Simulation summary

Q: What does r2SCAN meta-GGA give for Ta₂TcRh (space group Fm3̄m, cubic)?
A: The density is 14.64 g/cc, the E_coh per atom is 7.30 eV atom⁻¹ and the electronic density of states at the Fermi level N(E_F) is 0.65 per eV per atom.

Task: estimate the r2SCAN meta-GGA result for LaRh₃Ge₂ (space group Imma, orthorhombic).
Answer: density 9.43 g/cc, decomposition energy ΔE_d (compound minus competing phases) -49 meV per atom, E_coh per atom 5.58 eV atom⁻¹ and electronic density of states at the Fermi level N(E_F) 0.16 per eV per atom

Q: What does r2SCAN+rVV10 give for W₂Se₇ (space group P3m1, trigonal)?
A: The density is 7.34 g/cc, the decomposition energy ΔE_d (compound minus competing phases) is 79 meV per atom and the E_coh per atom is 4.30 eV atom⁻¹.

Q: What does r2SCAN meta-GGA give for CeAg₂Al₅ (space group Immm, orthorhombic)?
A: The density is 5.27 g/cc, the decomposition energy ΔE_d (compound minus competing phases) is 36 meV per atom, the E_coh per atom is 3.70 eV atom⁻¹ and the electronic density of states at the Fermi level N(E_F) is 0.34 per eV per atom.

Task: estimate the r2SCAN meta-GGA result for BaAg₂Ge₂ (space group I4/mmm, tetragonal).
Answer: density 7.20 g/cc, decomposition energy ΔE_d (compound minus competing phases) 15 meV per atom, E_coh per atom 3.47 eV atom⁻¹ and electronic density of states at the Fermi level N(E_F) 0.35 per eV per atom

Task: estimate the DFT (PBEsol) result for NbRuAs (space group F4̄3m, cubic).
Answer: density 8.69 g/cc

Q: What does r2SCAN meta-GGA give for RuTeSe (space group P2₁3, cubic)?
A: The density is 8.52 g/cc, the decomposition energy ΔE_d (compound minus competing phases) is 16 meV per atom and the E_coh per atom is 4.14 eV atom⁻¹.

Task: estimate the DFT (PBEsol) result for CaNi₄Zn (space group F4̄3m, cubic).
Answer: density 7.18 g/cc and electronic density of states at the Fermi level N(E_F) 1.28 per eV per atom

Task: estimate the DFT (PBE) result for LiAgAl2S4 (space group I-4).
Answer: density 2.95 g/cc, decomposition energy ΔE_d (compound minus competing phases) -2 meV per atom and E_coh per atom 3.94 eV atom⁻¹

Task: estimate the DFT (PBE) result for CuMn₂AlSe₄ (space group P4̄m2, tetragonal).
Answer: density 4.14 g/cc, decomposition energy ΔE_d (compound minus competing phases) -5 meV per atom and E_coh per atom 3.69 eV atom⁻¹

Q: What does DFT (PBE) give for SrZn₂Sb₂ (space group P3̄m1, trigonal)?
A: The density is 5.50 g/cc, the decomposition energy ΔE_d (compound minus competing phases) is -28 meV per atom, the E_coh per atom is 2.33 eV atom⁻¹ and the electronic density of states at the Fermi level N(E_F) is 0.05 per eV per atom.

Task: estimate the r2SCAN meta-GGA result for FePd₃H₄ (space group Pm3̄m, cubic).
Answer: density 9.32 g/cc, decomposition energy ΔE_d (compound minus competing phases) 120 meV per atom and E_coh per atom 3.26 eV atom⁻¹

Q: What does r2SCAN+rVV10 give for AlCrF₅ (space group C2/c, monoclinic)?
A: The density is 3.53 g/cc, the decomposition energy ΔE_d (compound minus competing phases) is 42 meV per atom and the E_coh per atom is 5.09 eV atom⁻¹.

Q: What does r2SCAN meta-GGA give for NaRh₂O₃(OH) (space group P2₁/m, monoclinic) (no spin)?
A: The density is 6.10 g/cc and the E_coh per atom is 4.37 eV atom⁻¹.

Q: What does r2SCAN+U+rVV10 give for Co₃Ti₂Br₁₂ (space group Cm, monoclinic)?
A: The density is 4.52 g/cc and the decomposition energy ΔE_d (compound minus competing phases) is 1 meV per atom.

Q: What does r2SCAN+rVV10 give for terbium oxytelluride (Tb₂O₂Te) (space group I4/mmm, tetragonal)?
A: The density is 8.29 g/cc and the decomposition energy ΔE_d (compound minus competing phases) is -157 meV per atom.

Task: estimate the r2SCAN meta-GGA result for Cu₂Al₃ (space group P3̄m1, trigonal).
Answer: density 4.75 g/cc, decomposition energy ΔE_d (compound minus competing phases) 30 meV per atom, E_coh per atom 3.90 eV atom⁻¹ and electronic density of states at the Fermi level N(E_F) 0.19 per eV per atom

In experiments on MnF2 (rutile, P42/mnm), the density is 3.926 g/cm³ (293 K, bulk density).
Q: What does r2SCAN+U give for manganese(II) fluoride (MnF₂) (space group P3̄1m, trigonal)?
A: The density is 3.99 g/cc.

Task: estimate the DFT (PBE) result for NaLi₂BN₂ (space group P4₂/mnm, tetragonal).
Answer: density 1.90 g/cc, decomposition energy ΔE_d (compound minus competing phases) 41 meV per atom and E_coh per atom 4.20 eV atom⁻¹

Task: estimate the r2SCAN meta-GGA result for Cr₃GeN (space group Pmc2₁, orthorhombic).
Answer: density 6.46 g/cc, decomposition energy ΔE_d (compound minus competing phases) 57 meV per atom, E_coh per atom 4.11 eV atom⁻¹ and electronic density of states at the Fermi level N(E_F) 0.63 per eV per atom

Task: estimate the rev-vdW-DF2 result for KTiCl₃ (space group P6₃/mmc, hexagonal).
Answer: density 2.70 g/cc, decomposition energy ΔE_d (compound minus competing phases) 65 meV per atom and electronic density of states at the Fermi level N(E_F) 0.38 per eV per atom

Task: estimate the r2SCAN+U result for lithium magnesium orthosilicate (Li₂MgSiO₄) (space group I4̄2m, tetragonal).
Answer: density 2.69 g/cc and decomposition energy ΔE_d (compound minus competing phases) 27 meV per atom

Task: estimate the DFT (PBE) result for RbLiHfF₆ (space group F4̄3m, cubic).
Answer: density 4.33 g/cc, decomposition energy ΔE_d (compound minus competing phases) 29 meV per atom and E_coh per atom 5.15 eV atom⁻¹

Task: estimate the r2SCAN meta-GGA result for VMn4CoGa2 (space group R3m).
Answer: density 7.23 g/cc, E_coh per atom 3.69 eV atom⁻¹ and electronic density of states at the Fermi level N(E_F) 0.54 per eV per atom